First-principles data

Al<sub>2</sub>Na<sub>7</sub>Sb<sub>5</sub> [P2<sub>1</sub>/m] | r2SCAN+rVV10 | calculated E<sub>g</sub> 0.5 eV
Mn2Ga3 [P4/m] | r2SCAN | calculated E<sub>g</sub> 0.0 eV
Th<sub>2</sub>Li<sub>3</sub>KSe<sub>6</sub> [C2/m] | r2SCAN+rVV10 | calculated E<sub>g</sub> 2.1 eV
Ti<sub>3</sub>N<sub>2</sub> [P-3m1] | HSE06 | calculated E<sub>g</sub> 0.0 eV
Nd<sub>2</sub>PrK<sub>3</sub>S<sub>6</sub> [C2/m] | r2SCAN+rVV10 (remark: 4f levels left out) | calculated E<sub>g</sub> 2.5 eV
YScNiZn [F-43m] | r2SCAN | calculated E<sub>g</sub> 0.0 eV
CaPt2Si3 [C2/m] | r2SCAN | calculated E<sub>g</sub> 0.0 eV
Pd<sub>3</sub>Ba<sub>4</sub>Ge [Pmm2] | r2SCAN | calculated E<sub>g</sub> 0.0 eV